Simulation summary

Within r²SCAN, O8 Rb1 Re2 V1 (P-3m1) is found to have a net magnetic moment μ of 0.32 μB per atom. Within PBE, Hf1 Se8 Zr3 (C2/m) (+3.6% shear strain between [100] and [010]) is found to have a mean NN distance of 2.684 Å, a min. Se–1NN distance of 2.643 Å and a first-shell Se bond distance (max.) of 3.147 Å.